- FeI<sub>2</sub>Cl<sub>2</sub> in #65: HSE06 calculated band gap E<sub>g</sub> 0.00 eV
- Co<sub>2</sub>Mn<sub>3</sub>Cr(PO<sub>4</sub>)<sub>6</sub> in #1: r2SCAN+U avg. Bader charge (Co) 1.52 e, avg. Bader charge (Mn) 2.09 e, avg. Bader charge (Cr) 2.02 e, avg. Bader charge (P) 3.90 e, avg. Bader charge (O) -1.45 e
- sodium nickel carbonophosphate in #11: r2SCAN+U m*<sub>DOS</sub> (electrons) 25 m0, effective density of states in the conduction band at 300 K 3.1e+21 cm⁻³, energy of the next same-spin conduction band above the lowest conduction band 0.02 eV, hole effective mass 23 m0, valence-band density-of-states effective mass 14 m0, hole effective density of states (Nv) at 300 K 1.3e+21 cm⁻³
- Sr<sub>12</sub>Zn<sub>6</sub>Al in #204: r2SCAN (remark: metallic, and in good metals electrons carry most of the heat) B/G 1.96, longitudinal sound velocity 3.02 km s⁻¹, v<sub>t</sub> 1.66 km s⁻¹, v<sub>m</sub> 1.85 km s⁻¹, θ<sub>D</sub> 166 K, lower limit of lattice thermal conductivity 0.32 W/(m K)